Computed values

compound, case, theory, remark, axial hyperfine parameter b of ⁹¹Zr (defined by A∥ = a + 2b) [MHz]
m-zirconia, "Al-for-Zr substitution complexed with a C-for-O substitution (AlZr–CO), charge +2, spin 1/2, on the O site with 3 Zr at a mean 2.09 Å, about C1 symmetry, nucleus: Zr with 7 O at 2.03 to 2.36 Å, 3.41 Å from the atom with the most spin", PBEsol on HSE06 geometries, the isotropic part lacks core polarization, -1.24